SnCl3 (R-3) by HSE06+D3 => calculated energy band gap 4.0 eV
YScNi2Al4 (Amm2) by WC => calculated energy band gap 0.0 eV
chalcopyrite CuAlS2, +2% uniaxial strain along [001] by mBEEF => calculated energy band gap 2.5 eV; vs expt.: unstrained CuAlS2 (chalcopyrite, I-42d): band gap = 3.49 eV (direct)
In4SnO8 (C2/m) by hybrid DFT (HSE06) => calculated energy band gap 2.7 eV